| Compound | Symmetry | Method | Result |
|---|---|---|---|
| ZnNi2Se3 | P-3m1 | r²SCAN | magnetic moment 0.00 μB per atom |
| monoclinic intermetallic IrPd2Al8 | C2/m | r²SCAN | mean Bader basin volume (Ir) 39.7 Å³; mean Bader basin volume (Pd) 28.2 Å³; mean Bader basin volume (Al) 9.7 Å³ |